Task: estimate the r²SCAN result for triclinic Hg5CdS2Se4 [#1] (+0.5% biaxial strain parallel to (001)).
Answer: strain energy 0.311 meV per atom and mean in-plane stress (negative in compression) 0.351 GPa

Q: What does r2SCAN-L give for hexagonal SnHgYb [#186] (remark: doubtful)?
A: The density of electronic states g(E) within roughly 0.2 eV on either side of the Fermi level is 0.141 states/eV per atom.

Task: estimate the AM05 result for cubic ZnCuYLa [#216].
Answer: lowest zone-centre optic mode frequency (negative when imaginary) 67.02 cm^-1

Task: estimate the r²SCAN result for trigonal ordered Cd0.125Zn0.875Te [#156].
Answer: lowest zone-centre optic mode frequency (negative when imaginary) 19.22 cm^-1, Tr(κL)/3 at 300 K 7.785 W/m·K, κL perpendicular to c at 300 K 8.682 W/m·K and mean κ_lat of the monoisotopic crystal at T = 300 K 8.035 W/m·K

Q: What does GGA-PBEsol give for CaCuAl [P-62m]?
A: The stiffness matrix element C33 is 102.7 GPa, the stiffness matrix element C44 is 43.48 GPa, the Poisson's ratio (Voigt–Reuss–Hill average) is 0.260, the speed of sound (longitudinal, polycrystalline) is 5.405 km s⁻¹, the vt (polycrystal) is 3.080 km s⁻¹ and the Debye temperature from elastic wave velocities is 380.2 K.

Task: estimate the r2SCAN+rVV10 result for monoclinic GeSeSO8 [#8].
Answer: V/N 12.9 A^3/atom

Task: estimate the r²SCAN result for Na3ReO4 [I-42m].
Answer: calculated bandgap energy 2.00 eV

Q: What does GGA-PBEsol give for SrLaIr [P3m1]?
A: The density of electronic states g(E) within roughly 0.2 eV on either side of the Fermi level is 0.463 states/eV per atom, the polycrystalline shear modulus in the Voigt-Reuss-Hill approximation is 10.10 GPa, the Hill-averaged Young's modulus is 26.85 GPa, the stiffness matrix element C11 is 58.62 GPa, the stiffness matrix element C12 is 22.53 GPa and the stiffness matrix element C13 is 15.49 GPa.